DFT results

## (001) orthorhombic nickel germanide surface, 8.6 Å thick film
PET-OMAD-S (machine-learned potential) results
surface energy: 1.48 J/m2

## (100) orthorhombic yttrium orthoferrite surface in No. 62, 8.3 Å thick film
DFT (r2SCAN) results
net moment: 0.85 μB/atom

## InAl3P2As2 in Pm, neutral P interstitial, 32-atom cell
mBJ results
remark: doubtful
net spin moment of the cell: 0.333 μB
largest spin moment on one atom: 0.068 μB

## Sb2Se2S, two-dimensional structure
DFT-LDA results
remark: doubtful
ionization energy: 5.56 eV

## Ca3WN3 in P63/m, (0001) surface, 5.0 Å film
DFT-LDA results
work function: 2.02 eV

## (11-20) rhombohedral Sc2Pd3Sn2 surface in No. 160, 9.1 Å thick film
DFT (PBEsol) results
surface energy: 1.34 J/m2

## (10-11) trigonal SrAg2Te2 surface in No. 164, 3.5 Å thick film
DFT (PBEsol) results
ionization energy: 4.08 eV

## monoclinic Pd2PtNiS8 in No. 12
rev-vdW-DF2 results
energy of formation: -0.35 eV/atom